According to rev-vdW-DF2, SiH4 adsorbed on TiN(111), with a full layer of O in the places of the next N, and H on one O in three (coverage 1.08 per nm², intact) (remark: not checked against measurements; an idealized termination) has an adsorption energy, negative when adsorption is favourable of -0.29 eV.